Compound  Symmetry  Case  Functional  Remark  Substitution energy E$_{sub}$ [eV]
CsCl-type PdIn  -  Bi-on-Pd substitution, 1 of 16 replaced  optB88-vdW  doubtful: it includes the strain energy of another functional's geometry  2.49
BaIrGe  No. 198  Ca-on-Ba substitution, 1 of 8 replaced  r²SCAN+SOC  -  0.17
monazite-type LaVO$_{4}$  -  In-on-vanadium substitution, 1 of 4 replaced  DFT-LDA  doubtful: it includes the strain energy of another functional's geometry  9.96
NiAs-type SnCu  P63/mmc  Ga substituting for Cu, 1 in 16  r2SCAN meta-GGA  -  0.30
ScAsS$_{3}$  No. 62  Bi-on-As substitution, 1 of 8 replaced  mBEEF  doubtful: it includes the strain energy of another functional's geometry  -0.67
chalcopyrite MgSiAs2  I-42d  Bi substituting for Mg, 1 in 16  AM05  doubtful: it includes the strain energy of another functional's geometry  2.50
W$_{4}$C$_{3}$  No. 139  Si-on-C substitution (site 2 of 2), 1 of 15 replaced  DFT (PBEsol)  -  3.20
Pd$_{5}$Cu$_{3}$  No. 65  Ag-on-Cu substitution (next to 2 Cu and 10 Pd), 1 of 12 replaced  DFT (PBEsol)  -  0.30
Sc6InGa  P4/mmm  Ta substituting for Sc (next to 4 In and 8 Sc), 1 in 24  r²SCAN+SOC  doubtful: it includes the strain energy of another functional's geometry  0.98
Ta3W  P4/mmm  Hf substituting for W, 1 in 8  DFT (PBEsol)  -  0.55
YB4  P4/mbm  Zr substituting for Y, 1 in 8  r2SCAN meta-GGA  -  1.07
InGa$_{2}$AlAs$_{4}$  No. 25  Fe-on-Ga substitution (site 1 of 2), 1 of 8 replaced  PET-OMat-S+D3(BJ) (machine-learned potential)  -  1.61
UO$_{2}$  No. 225  H-on-O substitution, 1 of 16 replaced  MACE-MPA-0 (machine-learned potential)  -  4.78
Nb$_{5}$Ir$_{4}$Zn  No. 123  Sc-on-Nb substitution (site 2 of 3), 1 of 20 replaced  DFT (PBEsol)  -  0.01
BaRh$_{3}$Ge$_{2}$  No. 191  Y-on-Ba substitution, 1 of 6 replaced  HSE06 hybrid DFT  -  -0.77
TlCuHfS$_{3}$  No. 63  P-on-S substitution (3-fold site), 1 of 18 replaced  DFT-LDA  doubtful: it includes the strain energy of another functional's geometry  2.38
MgPd$_{7}$As$_{2}$Te$_{2}$  No. 139  Ge-on-As substitution, 1 of 4 replaced  r²SCAN+SOC  doubtful: it includes the strain energy of another functional's geometry  0.33
CuNb$_{2}$Se$_{6}$  -  S-on-Se substitution (site 2 of 3) in a sheet, 1 of 18 replaced  MACE-MPA-0 (machine-learned potential)  -  -0.17
CaHf3N4  P63/mmc  Cd substituting for Ca, 1 in 6  r2SCAN meta-GGA  -  3.44
TaPd9Ga2  P4/mmm  Al substituting for Ga, 1 in 8  r2SCAN meta-GGA  -  -0.58
MgPb$_{6}$S$_{7}$  No. 2  Te-on-S substitution (site 4 of 4), 1 of 14 replaced  DFT (PBEsol)  -  0.86
LaRhNiSi$_{2}$  No. 119  Cu-on-Ni substitution, 1 of 5 replaced  r2SCAN meta-GGA  -  0.54
BaSr$_{3}$O$_{4}$  No. 221  S-on-O substitution (next to 6 Sr), 1 of 16 replaced  MACE-MPA-0+D3(BJ) (machine-learned potential)  -  1.84
GeSiCSn  Pmc21  Ga substituting for Si, 1 in 8  HSE06 hybrid DFT  -  0.57